formula	symmetry	method	nearest-neighbour bond length d(N–S) [Å]	nearest-neighbour bond length d(As–F) [Å]
monoclinic dithionitronium hexafluoroarsenate ((NS₂)(AsF₆))	C2/m	r2SCAN+rVV10	1.49	1.74